Calculated properties

Task: estimate the r²SCAN, against HSE06's band edges result for a H interstitial defect in bixbyite indium oxide.
Answer: H⁺ interstitial formation energy at the top of the valence band (chemical potential from H<sub>2</sub> gas) -1.80 eV

Q: What does r²SCAN, against HSE06's band edges give for a H interstitial defect in rhombohedral ordered In<sub>1.5</sub>Ga<sub>0.5</sub>O<sub>3</sub> in R-3?
A: The H⁺ interstitial formation energy at the top of the valence band (chemical potential from H<sub>2</sub> gas) is -1.72 eV.